At the DFT (r2SCAN) level, the (100) surface of Ca3Ir2B (C2/c) (4.5 Å film) shows a surface energy per unit area of 0.99 J/m².
According to DFT-LDA, the (110) tetragonal Zr2MoCu surface (No. 123) (7.1-Å-thick slab) (remark: doubtful: it includes the strain energy of another functional's geometry) has a surface energy per unit area of 2.11 J/m².
At the DFT (PBEsol) level, the (001) surface of Mg3MoN4 (C2/m) (12.1 Å film) shows a surface energy per unit area of 1.08 J/m².
At the optB88-vdW level, the (110) tetragonal Ba3Ca surface (No. 123) (6.8-Å-thick slab) (remark: doubtful: it includes the strain energy of another functional's geometry) shows a surface energy per unit area of 0.38 J/m².
At the HSE12 level, the (10-11) rhombohedral AlP3 surface (No. 166) (10.2-Å-thick slab) (remark: doubtful: it includes the strain energy of another functional's geometry) shows a surface energy per unit area of 0.50 J/m².
At the DFT (r2SCAN) level, the (11-20) rhombohedral NiAg2Cu4 surface (No. 160) (6.6-Å-thick slab) shows a surface energy per unit area of 1.31 J/m².
At the r2SCAN+D3(BJ)-ATM level, the (001) orthorhombic Ti6CO2 surface (No. 58) (13.3-Å-thick slab) (remark: doubtful: it includes the strain energy of another functional's geometry) shows a surface energy per unit area of 2.31 J/m².
At the vdW-DF-C09 level, the (001) cubic Ca8PN4 surface (No. 216) (5.2-Å-thick slab) (remark: doubtful: it includes the strain energy of another functional's geometry) shows a surface energy per unit area of 0.81 J/m².
According to OFR2, the (100) tetragonal MgRh2Ni surface (No. 119) (7.5-Å-thick slab) (remark: doubtful: it includes the strain energy of another functional's geometry) has a surface energy per unit area of 1.92 J/m².
At the HSEsol level, the (010) monoclinic FePt3Ga surface (No. 15) (21.7-Å-thick slab) (remark: doubtful: it includes the strain energy of another functional's geometry) shows a surface energy per unit area of 2.19 J/m².
At the r2SCAN+SOC level, the (100) monoclinic ScCuSe2 surface (No. 12) (12.5-Å-thick slab) (remark: doubtful: it includes the strain energy of another functional's geometry) shows a surface energy per unit area of 0.33 J/m².
According to DFT (PBEsol), the (11-20) surface of NaRhSe2 (R-3m) (9.4 Å film) has a surface energy per unit area of 0.91 J/m².
According to MS1, the (010) monoclinic ScVO4 surface (No. 13) (15.6-Å-thick slab) (remark: doubtful: it includes the strain energy of another functional's geometry) has a surface energy per unit area of 0.31 J/m².
At the r2SCAN+SOC level, the (11-20) rhombohedral In5P4As surface (No. 166) (5.8-Å-thick slab) (remark: doubtful: it includes the strain energy of another functional's geometry) shows a surface energy per unit area of 0.82 J/m².
According to r2SCAN+SOC, the (001) orthorhombic Pd8Zn2As surface (No. 71) (19.7-Å-thick slab) (remark: doubtful: it includes the strain energy of another functional's geometry) has a surface energy per unit area of 1.43 J/m².
At the DFT (r2SCAN) level, the (100) surface of Co2NiAgAl4 (Cmmm) (15.1 Å film) shows a surface energy per unit area of 1.89 J/m².
At the hybrid DFT (HSE06) level, the (110) surface of CaZn3Ge2 (C2/m) (7.8 Å film) (remark: doubtful: it includes the strain energy of another functional's geometry) shows a surface energy per unit area of 0.71 J/m².
At the DFT (PBEsol) level, the (110) chalcopyrite GaAlAs2 surface (6.0-Å-thick slab) shows a surface energy per unit area of 0.80 J/m².
At the rev-vdW-DF2 level, the (001) orthorhombic LaPtGe2 surface (No. 63) (6.6-Å-thick slab) (remark: doubtful: it includes the strain energy of another functional's geometry) shows a surface energy per unit area of 1.16 J/m².
At the hybrid DFT (HSE06) level, the (10-10) surface of kotulskite (PdTe) (P63/mmc) (3.6 Å film) (remark: doubtful: it includes the strain energy of another functional's geometry) shows a surface energy per unit area of 0.26 J/m².
According to DFT (r2SCAN), the (11-20) surface of RbMoTeO6 (P312) (5.3 Å film) has a surface energy per unit area of 0.35 J/m².
At the SOGGA level, the (110) cubic MgHfZn2 surface (No. 225) (4.6-Å-thick slab) (remark: doubtful: it includes the strain energy of another functional's geometry) shows a surface energy per unit area of 1.38 J/m².
At the HISS level, the (001) tetragonal Ni2Cu surface (No. 141) (15.7-Å-thick slab) (remark: doubtful: it includes the strain energy of another functional's geometry) shows a surface energy per unit area of -0.96 J/m².
At the DFT (r2SCAN) level, the (101) tetragonal Ta3WRu2 surface (No. 123) (12.0-Å-thick slab) shows a surface energy per unit area of 3.26 J/m².
According to DFT (PBEsol), the (11-20) rhombohedral SrCaNI surface (No. 166) (3.9-Å-thick slab) has a surface energy per unit area of 0.38 J/m².
At the PET-OMat-S (machine-learned potential) level, the (010) monoclinic Sr3NiAu surface (No. 12) (8.2-Å-thick slab) shows a surface energy per unit area of 0.42 J/m².
At the r2SCAN+D3(BJ)-ATM+SOC level, the (100) tetragonal CdAs2 surface (No. 92) (8.4-Å-thick slab) (remark: doubtful: it includes the strain energy of another functional's geometry) shows a surface energy per unit area of 0.74 J/m².
According to DFT (PBEsol), the (101) tetragonal Mn2B surface (No. 140) (4.7-Å-thick slab) (remark: doubtful) has a surface energy per unit area of 3.54 J/m².
According to DFT (r2SCAN), the (010) monoclinic PdAu2Sn4 surface (No. 12) (8.3-Å-thick slab) has a surface energy per unit area of 0.83 J/m².
At the SevenNet-l3i5 (machine-learned potential) level, the (110) orthorhombic Ir2Ni5Ga surface (No. 69) (10.4-Å-thick slab) shows a surface energy per unit area of 2.09 J/m².
At the MACE-MPA-0 (machine-learned potential) level, the (100) surface of CaIr2In7 (I4/mmm) (9.1 Å film) shows a surface energy per unit area of 0.70 J/m².
At the hybrid DFT (HSE06) level, the (001) surface of Ca2Ni (Cmcm) (7.9 Å film) (remark: doubtful: it includes the strain energy of another functional's geometry) shows a surface energy per unit area of 0.64 J/m².